Relaxed structures from a DFT study of an As dangling bond (backed by two Ga and one In) near the interface of Al2O3 on In0.5Ga0.5As(110)

They can include metastable forms and reference structures, such as a clean host or a free molecule. Learned potentials proposed many of the starting structures, and made any amorphous part.

A reaction's end (Al60As54ClGa30H4In24O90, net moment 1 μB), relaxed in r2SCAN:
263
Lattice="11.849 0 0 0 12.4576 0 0.4713 -0.3127 30.4117" pbc="T T T"
As 1.669 4.133 0.1
As 1.635 8.232 0.145
As 7.348 8.259 0.154
As 1.654 12.447 0.262
As 7.812 4.136 0.424
Ga 3.105 6.196 0.456
Ga 9.067 1.895 0.624
Ga 8.886 6.454 0.637
Ga 8.925 10.024 0.704
Ga 2.752 10.3 0.745
Ga 2.798 2.109 0.801
As 7.724 12.277 0.775
H 8.534 12.288 2.056
In 0.235 4.125 2.307
In 0.282 8.219 2.393
In 6.057 8.209 2.44
In 0.186 12.354 2.444
In 6.121 4.163 2.479
As 10.448 6.196 2.518
As 10.5 2.024 2.595
As 4.465 2.116 2.59
As 4.438 6.161 2.556
As 10.456 10.241 2.604
As 4.409 10.257 2.558
In 5.848 12.395 2.666
As 1.701 4.111 4.535
As 7.65 8.233 4.548
Ga 9.021 2.01 4.615
As 7.685 4.099 4.582
Ga 3.131 6.148 4.626
Ga 9.055 6.179 4.594
As 1.75 8.213 4.576
Ga 3.08 10.3 4.641
Ga 9.01 10.307 4.62
As 1.74 12.39 4.58
As 7.62 12.394 4.633
Ga 3.07 2.047 4.652
In 0.128 4.085 6.631
In 0.128 8.237 6.629
In 6.073 8.222 6.647
In 0.14 -0.064 6.653
In 6.057 -0.055 6.732
As 4.455 2.02 6.712
As 10.384 2.002 6.69
In 6.078 4.082 6.659
As 4.473 6.148 6.692
As 10.386 6.162 6.679
As 4.481 10.308 6.671
As 10.383 10.32 6.671
As 1.733 -0.07 8.738
As 1.71 4.085 8.736
As 7.674 4.076 8.74
Ga 3.083 6.159 8.731
As 1.723 8.24 8.713
As 7.67 8.231 8.735
Ga 3.098 10.308 8.712
Ga 9.025 10.316 8.736
As 7.667 -0.062 8.794
Ga 3.082 2.019 8.78
Ga 9.035 2.007 8.777
Ga 9.032 6.158 8.758
As 4.495 10.302 10.741
In 11.997 -0.069 10.825
In 6.063 4.069 10.801
In 11.996 4.073 10.847
As 4.466 6.142 10.774
As 10.399 6.152 10.836
In 6.067 8.21 10.809
In 11.988 8.237 10.803
As 10.381 10.316 10.797
In 6.047 -0.05 10.855
As 4.443 2.009 10.865
As 10.39 2.003 10.87
Ga 3.129 6.149 12.838
As 1.77 8.229 12.847
Ga 3.157 10.291 12.791
Ga 8.945 10.32 12.808
As 1.774 -0.106 12.889
Ga 9 2.014 12.944
As 1.761 4.071 12.922
As 7.651 4.096 12.884
Ga 9.04 6.158 12.915
As 7.644 8.208 12.905
As 7.617 -0.038 12.956
Ga 3.117 1.995 12.978
As 4.552 10.317 14.807
As 10.313 10.257 14.811
In 11.903 -0.141 14.862
As 4.424 6.148 14.926
In 12.01 8.287 14.917
As 10.464 1.998 14.993
In 6.066 4.081 14.971
In 12.062 4.08 15.037
As 10.465 6.159 14.966
In 6.053 8.185 15
In 6.094 -0.033 15.134
As 4.447 2.038 15.12
Ga 2.696 6.432 16.677
Ga 3.055 10.322 16.719
As 7.932 3.85 16.838
As 1.655 -0.076 16.906
Ga 8.958 10.115 16.86
Ga 2.821 2.066 17.04
Ga 9.072 6.001 16.999
As 7.934 -0.082 17.065
As 1.449 8.471 17.122
As 7.582 8.013 17.159
As 1.542 4.289 17.284
Ga 9.713 1.878 17.395
H 4.073 10.472 17.912
H 6.96 4.083 17.959
O 3.66 6.589 18.318
O 10.322 10.022 18.259
O 10.97 2.898 18.462
O 10.004 5.574 18.845
O 3.382 1.47 18.905
O 10.439 0.57 18.964
Al 11.429 4.535 19.15
O 5.072 4.012 19.196
Al 10.94 11.403 19.178
Al 2.097 0.151 19.29
Al 3.893 5.251 19.43
O 5.15 9.007 19.546
Al 3.851 7.822 19.572
Al 7.037 8.433 19.624
O 8.029 9.89 19.639
Al 9.74 9.118 19.696
O 0.746 11.205 19.708
Cl 8.395 2.946 19.945
O 8.771 7.678 19.864
Al 11.178 1.888 19.983
O 6.216 11.579 19.978
Al 4.017 2.668 20.056
O 2.801 4.087 20.229
Al 8.95 6.02 20.226
O 3.168 11.252 20.195
O 1.08 1.345 20.28
O 2.276 8.367 20.312
Al 4.831 10.593 20.309
O 0.734 5.717 20.354
Al 6.383 3.915 20.452
O 7.25 5.527 20.486
Al 1.839 10.104 20.496
O 5.739 2.235 20.636
O 4.477 6.504 20.564
O 11.291 8.57 20.623
O 10.044 10.768 20.733
Al 6.224 0.612 20.831
O 11.112 3.654 20.788
Al 8.077 11.15 20.798
Al 0.779 7.402 20.876
O 7.938 0.417 21.218
O 6.681 7.964 21.382
Al 1.649 4.59 21.485
Al 5.936 6.313 21.584
O 10.612 1.212 21.661
O 3.456 2.105 21.709
Al 1.787 1.751 21.832
O 9.806 5.92 21.844
O 5.514 4.494 21.945
Al 11.159 9.958 21.952
O 5.103 0.299 22.087
O 1.167 9.962 22.129
O 4.948 10.14 22.083
Al 8.931 1.475 22.17
Al 10.216 4.199 22.248
O 7.741 10.433 22.406
O 1.137 3.192 22.562
Al 6.423 9.228 22.558
O 2.622 5.419 22.707
O 0.549 7.062 22.678
O 8.777 3.171 22.754
O 1.334 0.478 22.993
Al 4.777 1.928 22.959
Al 10.605 7.134 22.986
Al 11.366 0.434 23.068
O 10.4 8.868 23.142
O 5.188 6.597 23.164
Al 4.352 5.006 23.332
O 10.99 11.232 23.277
Al 4.706 11.527 23.267
O 8.934 0.459 23.683
O 11.143 4.42 23.722
Al 1.93 9.635 23.697
O 6.421 1.933 23.848
O 2.862 8.157 23.817
Al 1.951 6.589 23.898
Al 7.941 11.401 23.933
O 4.246 3.386 24.024
Al 7.538 3.297 24.142
O 3.181 10.847 24.136
O 4.055 0.718 24.201
O 6.098 8.732 24.193
O 6.23 11.661 24.177
Al 0.45 3.003 24.312
O 11.141 1.586 24.376
Al 4.502 7.633 24.4
Al 2.299 0.566 24.497
O 10.099 6.72 24.617
Al 10.68 10.022 24.577
O 6.812 4.718 24.712
O 3.594 6.008 24.912
O 0.66 9.661 24.89
O 8.834 10.269 24.941
O 2.029 2.23 24.991
Al 5.961 0.652 25.248
Al 9.466 1.302 25.216
Al 11.214 5.341 25.265
O 8.754 2.925 25.396
O 0.89 6.393 25.379
Al 3.681 2.771 25.565
O 7.686 0.451 25.936
O 12.059 3.841 25.874
Al 6.518 8.501 25.904
O 2.007 -0.231 26.034
Al 3.289 11.009 25.969
O 7.49 7.001 26.073
Al 9.24 7.027 26.148
O 4.785 8.171 26.13
O 5.024 1.813 26.34
Al 6.802 5.311 26.331
O 4.898 11.448 26.3
O 10.744 10.311 26.354
Al 3.762 5.603 26.646
O 2.983 3.976 26.735
O 10.169 5.647 26.758
O 2.486 9.695 26.824
Al 0.623 9.939 26.75
Al 8.953 10.097 26.767
O 10.043 1.4 26.879
O 7.107 9.812 26.924
O 5.34 5.466 27.149
Al 1.159 6.813 27.128
Al 8.939 3.051 27.178
Al 1.312 3.66 27.252
O 9.418 8.368 27.274
O 2.871 6.954 27.432
O 7.696 4.316 27.524
Al 3.706 8.556 27.522
O 12.119 8.268 27.567
Al 7.895 0.334 27.701
Al 5.726 10.727 27.687
Al 1.73 0.308 27.812
O 0.919 1.965 27.813
O 0.722 5.268 27.945
O 0.467 11.448 27.953
O 9.047 11.459 27.967
Al 4.946 1.209 28.075
O 3.372 0.557 28.208
Al 11.06 1.847 28.223
O 6.258 -0.13 28.288
O 7.992 1.979 28.275
O 10.374 3.497 28.317
Al 10.836 5.199 28.339
O 4.702 9.582 28.492
Al 10.637 8.245 28.603
Al 10.694 11.473 28.769
Al 6.91 3.311 28.875
O 5.389 2.553 29.061
O 10.492 6.597 29.342
O 10.679 0.703 29.493
O 10.563 9.804 29.476
H 4.667 5.896 29.743

A reaction's end (Al60As54ClGa30H4In24O90, net moment 1 μB), relaxed in r2SCAN under constraints:
263
Lattice="11.849 0 0 0 12.4576 0 0.4713 -0.3127 30.4117" pbc="T T T"
As 1.682 4.151 0.11
As 1.646 8.246 0.154
As 7.357 8.271 0.168
As 1.67 0.01 0.268
As 7.817 4.149 0.435
Ga 3.118 6.212 0.466
Ga 9.074 1.909 0.635
Ga 8.893 6.465 0.651
Ga 8.934 10.037 0.718
Ga 2.767 10.316 0.744
Ga 2.816 2.13 0.81
As 7.732 12.29 0.783
H 8.542 12.302 2.064
In 0.248 4.139 2.317
In 0.294 8.232 2.402
In 6.133 4.178 2.496
As 10.459 6.209 2.53
In 6.068 8.224 2.454
In 0.201 12.371 2.451
As 10.512 2.039 2.603
As 4.479 2.13 2.602
As 4.451 6.176 2.566
As 4.418 10.272 2.563
As 10.47 10.257 2.611
In 5.859 12.408 2.675
As 1.714 4.126 4.545
Ga 9.034 2.025 4.624
As 7.698 4.113 4.601
Ga 3.145 6.162 4.636
Ga 9.068 6.193 4.608
As 1.763 8.226 4.585
As 7.665 8.249 4.558
Ga 3.091 10.314 4.648
Ga 9.025 10.322 4.628
As 1.753 12.405 4.589
As 7.634 12.409 4.638
Ga 3.083 2.062 4.663
In 0.143 4.099 6.641
In 0.144 8.249 6.64
In 0.156 -0.048 6.664
In 6.071 -0.042 6.736
As 4.47 2.034 6.723
As 10.399 2.018 6.697
In 6.093 4.096 6.683
As 4.489 6.163 6.701
As 10.4 6.175 6.694
In 6.088 8.238 6.658
As 4.494 10.322 6.677
As 10.402 10.334 6.677
As 1.749 -0.054 8.749
As 1.727 4.099 8.745
Ga 3.1 6.172 8.74
As 7.688 8.246 8.743
As 1.738 8.251 8.724
Ga 3.112 10.322 8.72
Ga 9.044 10.329 8.74
As 7.686 -0.049 8.791
Ga 3.099 2.034 8.793
Ga 9.052 2.021 8.785
As 7.687 4.089 8.77
Ga 9.045 6.171 8.774
As 4.512 10.316 10.746
In 12.011 -0.054 10.837
In 6.068 -0.036 10.848
In 6.085 4.083 10.845
As 4.491 6.155 10.779
In 6.087 8.226 10.817
In 12.003 8.246 10.816
As 10.4 10.328 10.799
As 4.463 2.023 10.878
As 10.405 2.02 10.877
In 12.013 4.088 10.855
As 10.41 6.162 10.856
Ga 3.156 6.159 12.838
Ga 3.172 10.299 12.794
Ga 8.964 10.331 12.807
As 1.792 -0.095 12.899
As 7.64 -0.023 12.939
As 1.786 4.09 12.924
Ga 9.055 6.168 12.942
As 1.792 8.233 12.856
As 7.66 8.221 12.916
Ga 3.131 2.009 12.986
Ga 9.019 2.033 12.951
As 7.657 4.109 12.953
As 4.562 10.324 14.812
As 10.341 10.259 14.805
In 11.919 -0.129 14.87
As 4.438 6.162 14.939
In 12.035 8.297 14.926
As 10.51 2.036 14.973
In 0.246 4.111 15.038
As 10.476 6.173 14.993
In 6.07 8.198 15.011
In 6.102 -0.022 15.082
As 4.45 2.04 15.137
In 6.062 4.085 15.066
Ga 2.711 6.447 16.687
Ga 3.077 10.345 16.733
Ga 8.994 10.101 16.844
As 1.659 -0.066 16.925
As 7.975 3.826 16.876
As 7.997 -0.065 16.967
Ga 9.073 5.986 17.036
Ga 2.826 2.074 17.061
As 1.471 8.492 17.136
As 7.593 8.019 17.174
Ga 9.738 1.929 17.345
As 1.557 4.304 17.298
H 4.1 10.507 17.919
H 7.162 -0.142 18.218
O 3.685 6.598 18.32
O 10.326 10.037 18.272
O 10.987 2.909 18.46
O 3.39 1.475 18.93
O 10.017 5.596 18.867
O 10.421 0.581 18.972
O 5.102 4.002 19.198
Al 11.429 4.539 19.168
Al 10.937 11.421 19.189
Al 2.095 0.16 19.309
Al 3.933 5.256 19.424
Al 3.854 7.828 19.581
Al 7.037 8.457 19.635
O 5.146 9.023 19.564
O 8.027 9.916 19.648
Al 9.741 9.137 19.708
O 0.74 11.216 19.726
Cl 8.342 2.945 19.871
O 8.772 7.701 19.878
Al 11.16 1.895 19.984
O 6.204 11.586 20.032
Al 4.023 2.68 20.076
O 2.83 4.11 20.235
Al 8.957 6.044 20.241
O 3.159 11.252 20.211
O 1.069 1.359 20.285
O 2.276 8.365 20.326
Al 4.819 10.597 20.345
O 0.732 5.711 20.379
Al 6.395 3.928 20.463
O 7.264 5.542 20.504
Al 1.829 10.104 20.505
O 4.497 6.512 20.565
O 11.296 8.579 20.636
O 5.729 2.255 20.72
O 11.061 3.652 20.787
O 10.043 10.777 20.751
Al 8.08 11.16 20.826
Al 6.214 0.623 20.879
Al 0.778 7.403 20.89
O 7.935 0.433 21.234
O 6.688 7.985 21.394
Al 1.685 4.608 21.497
Al 5.948 6.331 21.597
O 10.605 1.216 21.671
O 3.436 2.12 21.723
Al 1.768 1.768 21.838
O 9.809 5.939 21.86
O 5.529 4.522 21.96
Al 11.161 9.967 21.967
O 5.069 0.299 22.109
O 1.167 9.97 22.143
O 4.94 10.14 22.116
Al 8.931 1.479 22.191
Al 10.208 4.213 22.257
O 7.74 10.446 22.43
O 1.124 3.219 22.558
Al 6.424 9.238 22.58
O 8.758 3.184 22.738
O 2.639 5.439 22.722
O 0.553 7.071 22.694
O 1.327 0.495 23.003
Al 4.77 1.943 22.96
Al 10.609 7.146 23.003
Al 11.361 0.442 23.079
O 5.193 6.626 23.174
O 10.401 8.879 23.157
O 10.99 11.241 23.294
Al 4.697 11.531 23.295
Al 4.373 5.027 23.35
O 8.933 0.466 23.699
O 11.128 4.428 23.736
Al 1.927 9.648 23.713
O 2.864 8.173 23.839
O 6.419 1.942 23.851
Al 1.958 6.603 23.913
O 4.249 3.401 24.029
Al 7.936 11.412 23.961
Al 7.529 3.312 24.143
O 4.053 0.743 24.229
O 6.105 8.748 24.217
O 3.169 10.87 24.155
O 6.226 11.677 24.192
Al 0.444 3.018 24.317
O 11.134 1.602 24.381
Al 4.506 7.651 24.419
Al 2.294 0.579 24.508
O 10.101 6.734 24.633
Al 10.679 10.032 24.593
O 6.798 4.729 24.721
O 3.606 6.023 24.926
O 0.658 9.671 24.907
O 2.023 2.248 24.99
O 8.832 10.277 24.96
Al 9.462 1.317 25.226
Al 5.958 0.674 25.255
Al 11.213 5.353 25.278
O 8.747 2.939 25.397
O 0.893 6.402 25.39
Al 3.681 2.777 25.566
O 7.686 0.462 25.944
O 12.058 3.852 25.882
Al 6.52 8.512 25.927
O 1.998 -0.212 26.047
Al 3.281 11.029 25.991
O 7.49 7.01 26.087
Al 9.241 7.038 26.164
O 4.787 8.186 26.15
Al 6.799 5.321 26.343
O 4.894 11.454 26.314
O 5.032 1.834 26.353
O 10.743 10.321 26.371
O 2.985 3.985 26.738
Al 3.764 5.613 26.66
O 10.169 5.658 26.771
O 2.483 9.71 26.842
Al 0.622 9.95 26.767
Al 8.953 10.107 26.786
O 10.042 1.42 26.886
O 7.107 9.824 26.945
Al 1.16 6.823 27.141
Al 8.938 3.065 27.184
O 5.341 5.478 27.167
Al 1.314 3.671 27.257
O 9.418 8.378 27.291
O 2.872 6.964 27.444
O 7.696 4.328 27.532
Al 3.703 8.569 27.54
O 12.119 8.277 27.579
Al 7.892 0.346 27.711
Al 5.722 10.74 27.703
Al 1.729 0.323 27.83
O 0.919 1.98 27.824
O 0.724 5.276 27.954
O 0.467 11.46 27.967
O 9.048 11.475 27.979
Al 4.948 1.225 28.085
O 3.375 0.572 28.209
Al 11.059 1.862 28.232
O 6.256 -0.116 28.298
O 7.99 1.992 28.28
O 10.371 3.509 28.328
Al 10.839 5.209 28.352
O 4.698 9.597 28.512
Al 10.639 8.256 28.617
Al 10.694 11.487 28.782
Al 6.912 3.324 28.886
O 5.391 2.565 29.078
O 10.498 6.608 29.355
O 10.681 0.717 29.501
O 10.566 9.816 29.486
H 4.681 5.913 29.754

A reaction's end (Al60As54ClGa30H4In24O90, net moment 1 μB), relaxed in r2SCAN:
263
Lattice="11.849 0 0 0 12.4576 0 0.4713 -0.3127 30.4117" pbc="T T T"
As 1.66 4.172 0.081
As 1.605 8.278 0.138
As 7.334 8.283 0.139
As 1.638 0.037 0.269
As 7.796 4.165 0.424
Ga 3.082 6.249 0.437
Ga 9.047 1.917 0.617
Ga 8.87 6.476 0.631
Ga 8.912 10.039 0.7
Ga 2.728 10.341 0.742
Ga 2.792 2.154 0.792
As 7.708 12.3 0.769
H 8.521 12.314 2.047
In 0.213 4.176 2.284
In 0.256 8.268 2.387
In 6.037 8.261 2.423
In 0.158 12.404 2.443
In 6.095 4.219 2.469
As 4.413 6.218 2.533
As 10.425 6.243 2.515
As 4.385 10.308 2.55
In 5.825 -0.011 2.649
As 10.48 2.076 2.576
As 4.446 2.169 2.586
As 10.432 10.289 2.601
As 1.675 4.18 4.51
As 7.623 8.303 4.534
As 1.714 -0.002 4.577
As 7.589 0.006 4.617
Ga 3.04 2.116 4.642
Ga 8.988 2.081 4.579
As 7.652 4.169 4.577
Ga 3.104 6.218 4.6
Ga 9.025 6.247 4.585
As 1.722 8.28 4.566
Ga 3.052 10.366 4.632
Ga 8.98 10.378 4.61
In 0.111 0.021 6.65
As 10.355 2.089 6.635
In 11.948 4.172 6.604
In 6.044 8.309 6.633
In 11.944 8.321 6.617
In 6.018 0.027 6.713
As 4.421 2.103 6.703
In 6.04 4.167 6.656
As 4.443 6.237 6.66
As 10.351 6.246 6.668
As 4.447 10.389 6.662
As 10.354 10.407 6.658
As 1.701 0.031 8.741
Ga 8.989 2.109 8.692
As 1.688 4.186 8.702
As 7.623 4.176 8.745
Ga 3.051 6.265 8.692
Ga 8.986 6.257 8.74
As 1.685 8.341 8.7
As 7.632 8.339 8.724
Ga 3.063 10.409 8.705
Ga 8.982 10.425 8.711
As 7.623 0.041 8.772
Ga 3.055 2.117 8.777
As 10.361 2.117 10.737
As 4.44 6.279 10.723
As 4.439 10.432 10.748
In 11.961 0.036 10.829
In 6.017 4.192 10.825
In 11.969 4.183 10.806
As 10.359 6.254 10.808
In 6.032 8.349 10.805
In 11.916 8.363 10.768
As 10.325 10.439 10.774
In 6.025 0.055 10.856
As 4.416 2.11 10.87
Ga 3.052 6.343 12.737
Ga 8.97 2.153 12.761
As 1.796 4.2 12.832
As 1.688 8.393 12.806
Ga 3.096 10.433 12.807
Ga 8.912 10.437 12.8
As 7.608 4.24 12.933
Ga 9.02 6.304 12.891
As 7.599 8.333 12.907
As 1.662 0.037 12.957
As 7.601 0.091 12.954
Ga 3.088 2.081 12.986
As 10.446 2.298 14.729
As 4.287 6.339 14.819
As 4.537 10.414 14.798
As 10.273 10.362 14.818
In 5.795 4.216 14.851
In 0.277 4.302 14.927
As 10.468 6.315 14.909
In 12.024 8.442 14.945
In 11.764 0.017 14.963
In 6.051 8.266 15.056
In 6.136 0.024 15.178
As 4.403 2.057 15.159
As 8.686 3.148 16.239
Ga 2.671 6.48 16.687
Ga 3.054 10.413 16.718
Ga 9.109 5.697 16.937
Ga 8.937 10.068 16.863
As 1.59 -0.003 16.951
Ga 2.773 2.128 17.093
Cl 6.546 4.983 17.139
As 7.676 7.938 17.131
As 1.471 8.55 17.159
As 7.847 12.245 17.201
As 1.485 4.348 17.257
Ga 9.76 1.757 17.819
H 4.076 10.636 17.903
O 3.638 6.534 18.331
O 10.345 10.014 18.267
O 11.177 2.775 18.612
O 9.947 5.392 18.847
O 3.381 1.458 18.949
O 10.414 0.532 19.146
Al 11.425 4.461 19.227
Al 10.969 11.351 19.221
Al 2.131 0.124 19.337
O 5.088 3.916 19.265
Al 3.947 5.191 19.429
O 5.15 8.973 19.523
Al 3.873 7.764 19.581
Al 7.079 8.376 19.586
Al 9.776 9.078 19.693
O 8.067 9.837 19.652
O 0.776 11.169 19.733
O 8.837 7.625 19.825
H 7.971 3.13 19.934
O 6.265 11.521 20.03
Al 4.063 2.636 20.109
Al 11.254 1.844 20.164
O 2.814 4.055 20.239
Al 8.967 5.974 20.226
O 3.192 11.201 20.218
O 2.292 8.295 20.335
Al 4.858 10.541 20.323
O 1.121 1.273 20.388
Al 6.527 3.817 20.403
O 0.693 5.62 20.409
O 7.293 5.497 20.482
Al 1.862 10.044 20.507
O 4.525 6.45 20.553
O 11.328 8.522 20.635
O 5.771 2.182 20.725
O 10.935 3.581 20.85
O 10.077 10.717 20.757
Al 8.095 11.123 20.786
Al 6.265 0.57 20.859
Al 0.794 7.333 20.896
O 8.01 0.437 21.16
O 6.72 7.922 21.35
Al 1.713 4.554 21.523
Al 5.987 6.248 21.569
O 10.643 1.149 21.764
O 3.488 2.084 21.761
Al 1.835 1.716 21.915
O 9.802 5.9 21.874
O 5.602 4.447 21.96
Al 11.191 9.912 21.971
O 5.133 0.236 22.109
O 1.198 9.922 22.148
O 4.969 10.078 22.094
Al 8.957 1.385 22.257
Al 10.15 4.177 22.311
O 7.756 10.412 22.401
Al 6.456 9.172 22.539
O 1.124 3.168 22.573
O 8.72 3.105 22.7
O 2.68 5.379 22.73
O 0.578 7 22.697
Al 4.834 1.884 22.968
Al 10.631 7.093 23.005
O 1.372 0.44 23.063
O 5.227 6.577 23.148
Al 11.417 0.373 23.151
O 10.43 8.823 23.156
Al 4.442 4.962 23.334
O 11.017 11.178 23.308
Al 4.734 11.465 23.285
O 8.935 0.378 23.733
Al 1.961 9.596 23.719
O 11.102 4.358 23.773
O 2.893 8.118 23.826
O 6.448 1.864 23.878
Al 2.001 6.545 23.919
O 4.296 3.35 24.042
Al 7.949 11.318 23.956
Al 7.522 3.255 24.144
O 4.094 0.676 24.228
O 6.147 8.696 24.187
O 3.22 10.796 24.169
O 6.249 11.598 24.21
Al 0.444 2.963 24.349
O 11.146 1.534 24.436
Al 4.543 7.601 24.395
Al 2.347 0.548 24.551
O 10.134 6.696 24.643
Al 10.706 9.966 24.597
O 6.812 4.686 24.718
O 3.649 5.982 24.925
O 0.688 9.617 24.913
O 2.058 2.218 25.002
O 8.851 10.192 24.957
Al 5.957 0.59 25.284
Al 9.442 1.244 25.261
Al 11.237 5.312 25.295
O 8.755 2.885 25.39
O 0.925 6.355 25.391
Al 3.714 2.761 25.583
O 12.088 3.816 25.904
Al 6.552 8.486 25.904
O 7.701 0.415 25.974
Al 3.324 10.982 25.997
O 2.044 -0.256 26.073
O 7.516 6.98 26.077
O 4.816 8.163 26.127
Al 9.266 7.006 26.168
Al 6.823 5.294 26.334
O 4.929 11.449 26.331
O 5.042 1.79 26.365
O 10.767 10.295 26.365
Al 3.794 5.584 26.662
O 3.009 3.961 26.754
O 10.187 5.622 26.779
O 2.512 9.672 26.846
Al 0.648 9.919 26.768
Al 8.977 10.071 26.789
O 10.045 1.389 26.91
O 7.13 9.793 26.939
Al 1.186 6.796 27.137
Al 8.957 3.031 27.183
O 5.371 5.45 27.173
Al 1.341 3.645 27.289
O 9.443 8.346 27.295
O 2.899 6.935 27.44
O 7.72 4.3 27.519
Al 3.739 8.532 27.527
O 12.139 8.247 27.575
Al 7.915 0.318 27.74
Al 5.757 10.708 27.713
O 0.941 1.942 27.833
Al 1.756 0.283 27.86
O 0.738 5.261 27.959
O 0.487 11.422 27.972
O 9.07 11.439 27.984
Al 4.969 1.192 28.1
O 3.401 0.534 28.242
Al 11.08 1.834 28.242
O 6.281 -0.15 28.325
O 7.999 1.972 28.291
O 10.391 3.481 28.336
Al 10.855 5.183 28.362
O 4.726 9.562 28.501
Al 10.664 8.231 28.622
Al 10.716 11.46 28.787
Al 6.917 3.312 28.873
O 5.4 2.548 29.077
O 10.504 6.585 29.359
O 10.69 0.688 29.507
O 10.579 9.791 29.491
H 4.638 5.957 29.72
